Computed values

compound  space group  method  heat of formation [eV per atom]
trigonal AuCu2In3  P-3m1  PBEsol  -0.08